DFT results

## InGaZnO4 in the amorphous phase, O atom (bonded to 2 In, 1 Ga and 1 Zn; 2.37 Å from the defect) at an O vacancy holding one H (charge -1; as H on metal; the missing O was bonded to 1 In, 2 Ga and 1 Zn; nearest metals Ga at 2.0 Å, Zn at 2.0 Å, Ga at 2.2 Å, In at 2.4 Å and Zn at 3.3 Å)
r2SCAN results
remark: not checked against measurements; a learned potential made the glass; it may ionize in a larger cell; metals trap two of the electrons, and in HSE06 such forms are almost never as stable as charge +1; without the cell's charged background, about 0.2 eV higher per unit of positive charge; with the core hole its sign may differ
initial-state ΔBE(O 1s) vs. the O mean in the defect-free film: 0.14 eV
initial-state chemical shift of the O 1s XPS binding energy from the same atom's defect-free value: -0.01 eV